Simulation summary

- ZnAg₂GeTe₄ (No. 82): r²SCAN volume 30.5 Å³/atom
- SrTeO₃ (No. 60): HSE net moment 0.00 μB/atom